Simulation summary

formula & case & method & remark & infrared intensity I$_{⊥}$ (per cell, field perpendicular to the surface plane) [km/mol] \\
\hline
α-cristobalite SiO2(101) with 4.9 single silanols per nm² & band of the antisymmetric Si-O stretch of O bonded to two Si (one mode per cell) at the reacting site after the step O-H* + SiMe3(OMe) → O-SiMe2(OMe)* + CH4, 1.6 nm² cell & rev-vdW-DF2 & not checked against measurements; the product may have lower forms & 340 \\